DFT results

Compound  Symmetry  Method  Result
Cr23C6-type Mo2Co21B6  -  DFT (r2SCAN)  field gradient Vzz (Mo) 0.00 ×10²¹ V/m²; field gradient Vzz (B) 0.37 ×10²¹ V/m²; field gradient's asymmetry (B) 0.00; quadrupole coupling size (B) 0.362 MHz; highest NQR line (B) 0.181 MHz
triclinic Ag4Hg3Sn2Se9  P1  r²SCAN+rVV10 shifted to the HSE06 gap  refractive index at long wavelengths 2.97; electronic permittivity 8.81; refractive index at 589 nm 3.36; birefringence at long wavelengths 0.206; birefringence at 589 nm 0.315; onset of direct absorption at 1 per μm 1.08 eV
orthorhombic CsVSe3  C2221  hybrid DFT (HSE06)  calculated band gap 0.00 eV
LaZn2Si2  I4/mmm  DFT (r2SCAN)  plasma frequency 5.30 eV; rms Fermi velocity 7.70 ×10⁵ m/s; resistivity times mean free path 14.1 ×10⁻¹⁶ Ω m²; lowest plasma frequency 4.07 eV; highest plasma frequency 7.14 eV; resistivity times mean free path along best axis 7.59 ×10⁻¹⁶ Ω m²
hexagonal TmMg2  P63/mmc  DFT (r2SCAN)  nearest neighbours (Mg–Mg) 2.91 Å; nearest neighbours (Tm–Mg) 3.48 Å
trigonal IrSF  P3m1  r²SCAN+rVV10  calculated band gap 1.43 eV
TmAl3  Pm-3m  DFT (r2SCAN)  states at the Fermi level 0.28 per eV per atom
monoclinic Rb2Cr3MoF12  C2/m  r²SCAN+U  net magnetic moment 0.44 μB/atom